Crystal	Symmetry	Case	Theory	Remark	Defect formation energy [eV]
Pd4Hf3	No. 148	neutral interstitial O, 28-atom cell, Hf-rich	r2SCAN	doubtful	-3.36
Mg3GeSi4N8	C2	neutral N vacancy (site 3 of 4), 32-atom cell, from the pure elements	PBEsol	-	4.00
MnIn2GeO6	R3	neutral In-on-Mn antisite, 40-atom cell, from the pure elements	r²SCAN+rVV10	doubtful: it includes the strain energy of another functional's geometry	1.56
Lu4B3C4	No. 10	neutral vacant Lu site (5-fold site), 44-atom cell, from the pure elements	HSE06	doubtful: it includes the strain energy of another functional's geometry	5.97
Rh2NiGa3	P4/mmm	neutral Rh vacancy, 24-atom cell, from the pure elements	optB88-vdW	doubtful: it includes the strain energy of another functional's geometry	0.97
NaTbS2	R-3m	neutral Tb vacancy, 28-atom cell, from the pure elements	PBEsol	-	7.56
GaAl3PSb3	R3m	neutral P-on-Al antisite (site 2 of 3), 32-atom cell, from the pure elements	HSE06	doubtful: it includes the strain energy of another functional's geometry	2.18
Sr2LaRh	Cm	neutral La interstitial, 36-atom cell, from the pure elements	r2SCAN	-	0.96
Pd12Zr3Mg	No. 123	neutral vacant Zr site (site 2 of 2), 32-atom cell, from the pure elements	PBEsol	-	5.48
Hf4GeC2Bi	No. 187	neutral vacant C site, 32-atom cell, from the pure elements	PET-OMat-S (machine-learned potential)	-	3.17
CoNbP	No. 157	neutral vacant Nb site, 27-atom cell, from the pure elements	AM05	doubtful: it includes the strain energy of another functional's geometry	2.04
ordered MoS0.5Se1.25Te0.25	No. 6	neutral Te-on-Mo antisite defect (next to 1 S, 3 Se and 2 Te), 24-atom cell, from the pure elements	rVV10	-	4.73
ordered In0.25Ga0.75P	No. 115	neutral P-on-In antisite defect, 32-atom cell, from the pure elements	r²SCAN+D4	-	2.73
Cd6S2Se3Te	No. 6	neutral Cd interstitial, 24-atom cell, from the pure elements	SevenNet-0 (machine-learned potential)	-	1.01
Ga6Zn2Ba	No. 123	neutral interstitial H, 36-atom cell, from the pure elements	PBEsol	-	0.45
ScYCTe	No. 186	neutral C interstitial, 32-atom cell, from the pure elements	AM05	doubtful: it includes the strain energy of another functional's geometry	0.34